DFT results

## Sc(acac)3 adsorbed on Sc/Si-terminated ScSi(010) (axes c < a < b), acac: acetylacetonate
r2SCAN+rVV10//rev-vdW-DF2 results
remark: the same calculation in rev-vdW-DF2 missed its lab check; the program warned about an electronic state
adsorption energy (negative if bound): -5.61 eV
formation energy (against Sc(s), CH4(g), H2O(g) and H2(g)): 6.25 eV

## cyclo[CH2CH2CH2CHCH] adsorbed on N-terminated ε-TaN(10-11)
optB88-vdW//rev-vdW-DF2 results
remark: the same calculation in rev-vdW-DF2 missed its lab check
adsorption energy (negative if bound): -2.02 eV
formation energy (against CH4(g) and H2(g)): 2.79 eV

## NH2 adsorbed on bare Ir(111), coverage 0.98 per nm², intact
r2SCAN+rVV10 results
remark: this method missed its lab check
adsorption energy (negative if bound): -2.96 eV

## H2S on an otherwise clean Re(0001) surface, non-dissociative adsorption, θ = 0.95 nm⁻²
RPBE results
remark: the same calculation in r2SCAN+rVV10 missed its lab check; at best metastable, as a reacted form is lower in r2SCAN+rVV10
adsorption energy (negative if bound): -0.49 eV

## OH on an initially clean (110) surface of RuAl, non-dissociative adsorption, θ = 1.00 nm⁻²
rev-vdW-DF2 results
remark: the same calculation in r2SCAN+rVV10 missed its lab check
adsorption energy (negative if bound): -3.83 eV

## adsorbed CH3I on Al/Ir-terminated IrAl(110)
RPBE//rev-vdW-DF2 results
remark: the same calculation in rev-vdW-DF2 missed its lab check
adsorption energy (negative if bound): -0.26 eV
formation energy (against CH4(g), HI(g) and H2(g)): 0.48 eV

## MoO2Cl2 on clean monoclinic HfO2(001), non-dissociative adsorption, θ = 0.95 nm⁻²
RPA+rSE@PBEsol//r2SCAN+rVV10 results
remark: not checked against measurements; partly dissociated, with a bond stretched by over 18%; the surface is metastable, as it has a lower form; at best metastable, as a reacted form is lower in r2SCAN+rVV10; a bond of the surface opens
adsorption energy (negative if bound): -3.95 eV

## HCOOH adsorbed on fluorinated α-Al2O3(0001), with 15.3 bridging F per nm², coverage 0.73 per nm², intact
rev-vdW-DF2//r2SCAN+rVV10 results
remark: not checked against measurements
adsorption energy (negative if bound): -0.21 eV

## Si2Cl6 adsorbate on a clean CoSi2(111) substrate ending in a Si/Co/Si trilayer, non-dissociative adsorption, θ = 0.91 nm⁻²
r2SCAN+rVV10 results
remark: not checked against measurements; at best metastable, as a reacted form is lower in r2SCAN+rVV10
adsorption energy (negative if bound): -0.50 eV

## atomic O adsorbed on fluorinated anatase TiO2(001), with 4.7 terminal F per nm², adsorbate surface density 0.78 × 10¹⁸ m⁻²
HSE06-D3//r2SCAN+rVV10 results
remark: not checked against measurements; the real surface's reconstruction is left out
adsorption energy (negative if bound): -1.68 eV
adsorption energy (against half a free O2 molecule): 1.04 eV

## Hf(MeCp)2Me(OMe) adsorbed on Si(100)-(2×1), with one H on each dimer atom, coverage 0.42 per nm², intact
HSE06-D3//r2SCAN+rVV10 results
remark: not checked against measurements
adsorption energy (negative if bound): -0.79 eV

## 1,5-cyclooctadiene adsorbed on bare Cu(111), coverage 1.14 per nm², intact
r2SCAN+rVV10 results
remark: this method missed its lab check
adsorption energy (negative if bound): -0.93 eV